formula & space group & functional & remark & electron effective mass [m0] \\
\hline
monoclinic TaCu$_2$LiSe$_2$S$_2$ & P2, monoclinic & hybrid DFT (HSE06) & doubtful & 0.96 \\
tetragonal SnIn$_2$CdP$_4$ & I-42m, tetragonal & DFT (r2SCAN) & - & 0.07 \\
monoclinic NbTaLi$_6$O$_8$ & Pm, monoclinic & DFT (r2SCAN) & - & 5.33 \\
triclinic GaInAg$_2$SeTe$_3$ & P1, triclinic & mBJ & - & 0.13 \\
orthorhombic CaSr$_2$P$_4$ & Fdd2, orthorhombic & SCAN & - & 0.45 \\
Sn3Si2GeN8 & Cm & DFT (r2SCAN) & - & 0.25 \\
monoclinic NaSbSe$_2$ & C2/m, monoclinic & LAK & - & 0.22 \\
monoclinic AgRb$_2$Cl$_7$ & C2/m, monoclinic & HISS & - & 1.70 \\